Simulation summary

With PBEsol, we obtain for a neutral He interstitial in Ta3Nb2Au in P4/mmm (24-atom cell) a DOS within ~0.4 eV of EF of 0.836 states/eV per atom.
Calculations on Ca4Rh2Zn3 in C2/m with PET-OMat-S (machine-learned potential) yield an arithmetic mean of the Voigt and Reuss shear moduli of 21.06 GPa, an isotropic Young's modulus in the Voigt–Reuss–Hill (VRH) scheme of 53.79 GPa, a ν (Hill average) of 0.277, a longitudinal wave speed cL in a polycrystal of 3.960 km/s, a S-wave velocity of the polycrystalline material of 2.200 km/s and a Debye temperature from elastic wave velocities of 253.5 K.